Computed values

We ran DFT (PBEsol) on tetragonal BaGa₂SiN₄ [I4̄2m, #121] and found that its mean atomic volume is 12.8 Å³/atom.

We ran HISS on orthorhombic InSn [Fddd, #70] and found that its mean atomic volume is 26.7 Å³/atom.

We ran vdW-DF-C09 on tetragonal ordered ZnSe₀.₅S₀.₅ [P4̄m2, #115] (m/n superlattice, m = 3, n = 3) and found that its mean atomic volume is 21.5 Å³/atom.

We ran HSE06+D3(BJ) on triclinic AsSe₂S₃F [P1, #1] (remark: doubtful: it relaxed to a cell whose proportions differ from the given one's by over 8%) and found that its mean atomic volume is 23.6 Å³/atom.